Computed values

amorphous Ge19S46Te35 was studied in r2SCAN+rVV10 (remark: a learned potential made the glass), where its mass density ρm equals 3.978 g cm⁻³, its elastic modulus (E) equals 17.2 GPa, its mean coordination number equals 2.45, its avg. bond length equals 2.404 Å and its per-atom formation energy equals -0.110 eV per atom.

amorphous SiO2-HfO2-GeO2 (32 mol% HfO2 and 26 mol% GeO2, balance SiO2) was studied in r2SCAN+rVV10 (remark: a learned potential made the glass), where its mass density ρm equals 4.628 g cm⁻³, its elastic modulus (E) equals 66.9 GPa, its average cation coordination number equals 4.55, its avg. bond length equals 1.826 Å and its per-atom formation energy equals -2.83 eV per atom.